DFT results

monoclinic AgAlSTe (Cc)
functional: DFT-PBEsol
Debye temperature Θ_D from the average sound velocity: 226.8 K